1. 4H-SiC (space group P63mc), Sb on C's site, 4H polytype, hexagonal (h) C site, neutral, 1 unpaired electron, averaged over directions: PBEsol (partly with r²SCAN force constants) + T-matrix and Boltzmann transport (remark: the same calculation in r2SCAN missed its lab check; leaves out scattering by the defect's spin or reorientation; from a small supercell, whose images affect the defect strongly; sensitive to a small gap between the defect's levels) κL at 300 K with 1 × 10¹⁷ defects/cm³ 420 W m-1 K-1, κ_lat(300 K) at a defect concentration of 1×10¹⁸ cm⁻³ 386 W m-1 K-1, phononic thermal conductivity at 300 K with 1 × 10¹⁹ defects per cubic centimetre 283 W m-1 K-1, lattice thermal conductivity at 300 K for a defect concentration of 1 × 10²⁰ cm⁻³ 125 W m-1 K-1